First-principles data

1. LiNd₂RuO₆ [P2₁/c]: hybrid DFT (HSE06) (remark: 4f levels left out) calculated minimum direct band gap 2.55 eV
2. La₅YGe₄ [Cc]: DFT (r2SCAN) D_calc 5.97 g/cc, E_hull (compound itself excluded from the hull) 45 meV/atom, E_coh 4.81 eV atom⁻¹, DOS(E_F) 0.24 per eV per atom